LiSrAs in Pnma, No. 62 by a fit to the RPA's screening (on r2SCAN's bands) -> range-separation parameter 1.20 Å⁻¹
Nb2OCl7 in Cm, No. 8 by HSE -> calculated minimum direct band gap 2.23 eV
BaPb2S3 in C2/m, No. 12 by r2SCAN+rVV10 -> DOS effective mass of electrons mde 0.78 m₀, electron effective mass in the lightest direction 0.19 m₀, electron effective mass in the heaviest direction 5.32 m₀, splitting between the lowest and next conduction bands at the conduction band minimum 0.86 eV, DOS effective mass md* for holes 0.84 m₀, mh* along the lightest direction 0.23 m₀
Sr4NiAu in Pmc21 by GGA-PBEsol -> cell volume per atom 35 Å^3/atom
CaPb in P4/mmm, No. 123 by r2SCAN+rVV10 -> net spin moment 0.0 Bohr magnetons per atom
(NF3)(BrF5) in P2_1/m, No. 11 by HSE -> calculated E_gap 4.5 eV
BaZnF4 in Cmc21 by DD-r2SCANH with spin-orbit coupling -> DD-r2SCANH minimum direct gap minus fundamental gap 0.00 eV
Cs4BaI6 in P4/mmm, No. 123 by r2SCAN, of the electrons alone -> birefringence 0.002, index of refraction (n) 1.831
BaSi(BO3)2 in R-3 by r²SCAN -> cell volume per atom 11 Å^3/atom
TiAl4C4 in I4/m, No. 87 by r²SCAN -> crystallographic density Dx 3.10 g/cm^3, decomposition energy (negative if stable) 285 meV per atom, energy of cohesion 5.60 eV per atom, total DOS at the Fermi energy 0.29 per eV per atom
Mn2SbTe in P-6m2 by r²SCAN -> calculated E_gap 0.0 eV
SrPoF4 in I4/mcm by HSE -> calculated E_gap 2.5 eV
Cs3Pb2F7 in Cmc2_1, No. 36 by r²SCAN -> static dielectric constant ε0 12
BaPtSn3 in I4mm, No. 107 by PBEsol, Reuss's bound at 300 K -> bulk modulus in the Reuss approximation at 300 K calculated with the PBEsol functional 66.6 GPa
LiCd2BrCl4 in P3m1 by r2SCAN+D4 -> wavenumber of the lowest optical phonon at the Γ point 17 cm^-1, highest phonon frequency at Γ with the non-analytical term correction 471 cm^-1, smallest principal static dielectric constant 7.00
CaAg2Au3 in P6/mmm, No. 191 by r²SCAN -> formation energy per atom -0.3 eV per atom